First-principles data

According to HSE06 ΔSCF on r2SCAN+rVV10 geometries, a Zr atom (in C3H9NOZr; bonded to N and O, and to 3 O of the surface) of the adsorbed product of the step (O)2Zr(NEtMe)2* + H2O → (O)2Zr(NEtMe)(OH)* + HNEtMe (earlier: Zr(NEtMe)4 binds at O-H and loses NEtMe as HNEtMe, then the grafted group loses NEtMe as HNEtMe to another O-H) on hydroxylated monoclinic ZrO2(-111), with 4.5 bridging OH per nm² (coverage 0.75 per nm²) (remark: not checked against measurements; the product may have lower forms; less sure for a transition metal in a compound) has a core-level Zr 3d5/2 binding-energy shift (relative to Zr bonded to 4 N in gaseous Zr(NEtMe)4) of 0.24 eV.